First-principles data

At the r2SCAN meta-GGA level, Ba2Pd3 (Cmce) shows a formation energy of -0.63 eV/atom.

According to r2SCAN meta-GGA, MnLi6Se4 (P6_3mc) has a formation energy of -1.28 eV/atom.

At the r2SCAN meta-GGA level, InCuRhHf (F-43m) shows a formation energy of -0.50 eV/atom.

According to r2SCAN meta-GGA, InZn4Ba5 (P4/mmm) has a formation energy of -0.23 eV/atom.

According to r2SCAN meta-GGA, Ti4Pd5Al (Pmmm) has a formation energy of -0.60 eV/atom.

According to r2SCAN meta-GGA, ScMgCuSe3 (Cmcm) has a formation energy of -1.25 eV/atom.

At the r2SCAN meta-GGA level, ScCaGe2 (Amm2) shows a formation energy of -0.72 eV/atom.

According to r2SCAN meta-GGA, cubic terbium(III) hydride has a formation energy of -0.65 eV/atom.